First-principles data

## GeP (space group C2/m), sheet, 2 layers
PBE0@PBE results
ionization potential: 5.40 eV